- CGeSi2 (space group R3m): PBEsol DOS near E_F (about ±0.2 eV) 0.137 states/eV per atom
- FeB-type zirconium monogermanide(100) surface, 10.5 Å film: PBE DOS near E_F (about ±0.2 eV) 0.565 states/eV per atom